DFT results

According to PET-OMat-S (machine-learned potential), Sc2Ti2CrAl3 in I-4m2 has a K0 of 98 GPa.
At the DFT-PBEsol level, Ta6Pt7 in R-3m shows a K0 of 269 GPa.
At the DFT-PBEsol level, Fe3CoPdNi in P3m1 shows a K0 of 206 GPa.
According to PET-OMat-S (machine-learned potential), TaW2 in Fd-3m has a K0 of 244 GPa.
According to MACE-MPA-0 (machine-learned potential), CdZn4O5 in Immm has a K0 of 158 GPa.
At the SevenNet-0 (machine-learned potential) level, Pt5AgSe in P4/mmm shows a K0 of 181 GPa.
According to DFT-PBEsol, Sc4PtAu2Ga in R-3m (constrained to the Sc4PtCu2Ga lattice) has a K0 of 154 GPa.
According to SevenNet-0 (machine-learned potential), Cd2IrO4 in P2/m (constrained to the Mn2IrO4 lattice) has a K0 of 152 GPa.
According to DFT-HSE06, Mg2Al6N in Fm-3m (constrained to the Mg2Sc6N lattice) has a K0 of 7 GPa.
At the DFT-HSE06 level, Y2Pd5Si2 in P4/mmm shows a K0 of 137 GPa.
According to DFT-PBEsol, BaSrHgSi in F-43m has a K0 of 36 GPa.
According to PET-OMAD-S (machine-learned potential), GaAl4BAs6 in P3m1 has a K0 of 73 GPa.
At the MACE-MPA-0 (machine-learned potential) level, RbV2S2O in P4/mmm (on the lattice of CsV2S2O) shows a K0 of 28 GPa.
At the SevenNet-l3i5 (machine-learned potential) level, Sr2Co4CuSb3 in P-4m2 shows a K0 of 75 GPa.
At the DFT-r2SCAN level, Ca3Hg2As4 in C2/m (constrained to the Ca3Zn2As4 lattice) shows a K0 of 71 GPa.
At the MACE-MPA-0 (machine-learned potential) level, In2ZnSiO4 in C2/m shows a K0 of 120 GPa.